4H-SiC, F_C–N_C center, 4H polytype, charge -1, spin 1/2, on the hexagonal site of C and the quasi-cubic site of C, about C1 symmetry, nucleus: C with 4 Si at 1.85 to 1.88 Å, 1.88 Å from the atom with the most spin by DD-PBE0 on HSE06 geometries => isotropic ¹³C hyperfine coupling a 32.2 MHz, axial ¹³C hyperfine coupling b (A∥ = a + 2b) 3.86 MHz, net spin on the atom (in its Voronoi cell) 0.043 electrons